First-principles data

With r²SCAN+rVV10, we obtain for Ti$_5$Te$_4$(100)/Cu$_2$O(110) a d$_{min}$ (film–substrate) of 2.00 Å and a dipole potential step across the interface of -0.184 eV.